Calculated properties

formula  space group  system  functional  isotropic part of the nitrogen-14 hyperfine tensor [MHz]  axial part b of the ¹⁴N hyperfine interaction (A∥ = a$_{iso}$ + 2b) [MHz]  ¹⁴N nuclear quadrupole coupling constant [MHz]  N↑ − N↓ in the atom's Voronoi cell [electrons]
2H-AlN  -  defect pair of a Ga atom occupying an Al lattice site and interstitial N, charge +1, spin 1, about Cs symmetry, nucleus: N with 1 N at 1.27 Å and 2 Al at 1.88 Å, part of the defect, 1.27 Å from the atom with the most spin  DD-PBE0 on HSE06 geometries  9.42  12.1  -1.45  0.780
h-BN  #194  defect pair of antisite B on the N sublattice and antisite N on the B sublattice, at the measured lattice, charge +1, spin 1/2, about Cs symmetry, nucleus: N with 3 B at 1.41 to 1.46 Å, 2.92 Å from the atom with the most spin  DD-PBE0 on HSE06 geometries  2.45  3.17  -1.00  0.060